First-principles data

Q: What does DFT-r2SCAN give for NaReF₆ in Fm3̄m, No. 225?
A: The magnetic moment is 0.25 μ_B/atom.

Q: What does HSE06+D3(BJ) give for a two-dimensional structure of SbSe₂ in R3̄m, No. 166 (1 layer) (remark: doubtful: it includes the strain energy of another functional's geometry)?
A: The formation energy per atom is 0.02 eV per atom.